- Si-terminated MoSi₂(10-11) slab (hexagonal bulk structure) with CHOH adsorbed: RPBE//rev-vdW-DF2 (remark: the same calculation in rev-vdW-DF2 missed its lab check) formation energy E_f with respect to gaseous CH₄, H₂O and H₂ 1.85 eV
- an antiparallel bilayer of PtS2 in AbC CbA stacking, under a vertical pressure of 1 GPa, sites lettered from the bottom, anions in capitals: r2SCAN+rVV10 (remark: not checked against measurements) relative enthalpy H_rel (reference: AbC AcB stacking) 151.29 meV per unit cell, vdW gap d_vdW (atomic plane to atomic plane) 3.561 angstrom
- the gas-phase reaction SiMe2(NMe2)2 + HF → SiMe2F(NMe2) + HNMe2: ωB97M(2)//PBE0-D3(BJ) (remark: not checked against measurements) reaction enthalpy change, ΔH_rxn (298 K) -92.3 kJ mol⁻¹
- Si(100) 2×1 with both atoms of every dimer bearing one H, and I in place of 1.7 H per nm², 1.18 nm² cell: r2SCAN+rVV10 (remark: this method missed its lab check on level shifts) valence band maximum of the slab's upper half relative to vacuum -5.56 eV, conduction band minimum of the slab's upper half relative to vacuum -4.13 eV